Calculated properties

Formula; Case; Theory; Ba 6s contribution to the orbital occupied by the extra electron at the optimized anion geometry [%]; Contribution from outside the free atoms' occupied shells to the extra electron's orbital in the optimised anion [%]; RMS radius of the excess-electron orbital in the relaxed anion [Å]
gaseous BaO; name: barium monoxide; ωB97M-V//ωB97X-D3(BJ); 58; 41; 4.3
gaseous Ba(OH); name: hydroxobarium; ωB97M-V//ωB97X-D3(BJ); 86; 13; 3.6
gaseous BaS; name: barium monosulfide; ωB97M-V//ωB97X-D3(BJ); 67; 28; 3.6